Simulation summary

Crystal  Symmetry  System  Method  Remark  Conduction band minimum below the vacuum level [eV]
monoclinic CuSeO4  P21/m  (001) facet, outermost layer O (out of SeO), subsurface Se (out of SeO) and 2 O, from the bulk band edges  DFT-HSE06  -  6.8
Ba2Cu2CoO2S2  I4/mmm  (101) surface, ending in S over Cu, from the bulk band edges  DFT-r2SCAN  -  2.5
triclinic SrCo(CO3)2  P-1  (1-11) facet, outermost layer O, subsurface O and SrCoC2O2, from the bulk band edges  r2SCAN+U  -  2.2
monoclinic MgZn7O8  Cm  (010) facet, outermost layer MgZn3O4, subsurface Zn4O4, from the bulk band edges  DFT-HSE06  -  3.9
tetragonal SrS2  I4/mcm  (101) facet, outermost layer half a layer of Sr, subsurface S, from the bulk band edges  DFT-r2SCAN  -  1.9
RbIO3  R3m  (11-20) surface, ending in O over RbIO, from the bulk band edges  DFT-HSE06  -  2.7
orthorhombic Ba2ZnAs2  Ibam  (110) facet, outermost layer Ba, subsurface As, from the bulk band edges  r2SCAN+rVV10  -  1.6
tetragonal Zn2SnSe4  I-42m  (001) facet, outermost layer half a layer of Sn, subsurface 2 Se, from the bulk band edges  r2SCAN+rVV10  -  4.0
rhombohedral CsGeCl3  R3m  (10-10) facet, outermost layer Cl, subsurface CsGe, from the bulk band edges  DFT-HSE06  -  2.9
Ba4TiRu3O12  R-3m  (01-12) surface, ending in BaO over BaO2, from the bulk band edges  DFT-HSE06  -  2.2
hexagonal K6HgSe4  P63mc  (11-20) facet, outermost layer K, subsurface KSe, from the bulk band edges  DFT-HSE06  -  1.1
trigonal Cu2GaCrO4  P-3m1  (10-11) facet, outermost layer half a layer of O, subsurface half a layer of CuO, half a layer of Cr, half a layer of CuO, half a layer of O and Ga, from the bulk band edges  r2SCAN+U  -  4.0
tetragonal Sr2GaNbO6  I4/m  (101) facet, outermost layer half a layer of Ga, subsurface O, from the bulk band edges  DFT-r2SCAN  -  1.2
orthorhombic Sr4CoHfO8  Cmmm  (010) facet, outermost layer O, subsurface O and 2 Sr, from the bulk band edges  r2SCAN+U  -  2.4
monazite-type LaAsO4  P21/c  (001) surface, ending in O over 2 O, from the bulk band edges  DFT-r2SCAN  -  2.8
orthorhombic Ba5Ir2O10  C2221  (010) facet, outermost layer Ba (out of Ba3Ir2), subsurface O, 4 O, Ba2Ir2 (out of Ba3Ir2) and 2 O, from the bulk band edges  DFT-HSE06  -  2.6
Gd3(BO3)S3  P-1  (011) surface, ending in S over O, from the bulk band edges  DFT-r2SCAN  -  3.9
rhombohedral Ba6SrZr(BO3)6  R-3  (02-21) facet, outermost layer B, subsurface O, from the bulk band edges  DFT-HSE06  -  0.0
tetragonal CrSnGeO6  P42nm  (110) facet, outermost layer 2 O, subsurface O, from the bulk band edges  r2SCAN+U  -  6.6
orthorhombic Ca2PO3N  Pnma  (100) facet, outermost layer O, subsurface Ca, from the bulk band edges  DFT-HSE06  -  -0.9
spinel MnFe2O4  Fd-3m  (100) facet, outermost layer half a layer of Mn, subsurface 2 O, from the bulk band edges  r2SCAN+U  -  4.0
cubic YCu7O12  Im-3  (211) facet, outermost layer O, subsurface YCu (out of YCu3), O, O and O, from the bulk band edges  DFT-r2SCAN  -  5.6
rhombohedral SnGeTe2  R-3m  (0001) facet, outermost layer half a layer of Ge, subsurface Te, from the bulk band edges  r2SCAN+rVV10  -  4.0
tetragonal NdSeF  P4/nmm  (101) facet, outermost layer Nd, subsurface F, from the bulk band edges  DFT-r2SCAN  4f levels left out  3.5
monoclinic Rb2ZnI4  P21/m  (010) facet, outermost layer I, subsurface Rb2ZnI2, from the bulk band edges  DFT-HSE06  -  2.5
trigonal Ga2SeS  P-3m1  (0001) facet, outermost layer S, subsurface Ga, from the bulk band edges  r2SCAN+rVV10  -  4.0
monoclinic La5Nb2O12  C2/m  (11-2) facet, outermost layer O, subsurface NbO4, from the bulk band edges  DFT-r2SCAN  -  2.2
Rb2S3  Cmc21  (110) surface, ending in Rb over S and S, from the bulk band edges  DFT-HSE06  -  1.8
monoclinic LaSbO4  P21/c  (100) facet, outermost layer O, subsurface La, from the bulk band edges  DFT-r2SCAN  -  1.9
MgBeTe2  I-42d  (110) surface, ending in Te over MgBe, from the bulk band edges  r2SCAN+rVV10  -  3.2
Y2O2(CN2)  P-3m1  (10-10) surface, ending in half a plane of CN2 over YO, from the bulk band edges  DFT-r2SCAN  -  1.6
trigonal Mg3Ta6O11  P-3m1  (0001) facet, outermost layer Mg, subsurface Mg and 3 O, from the bulk band edges  DFT-r2SCAN  -  3.2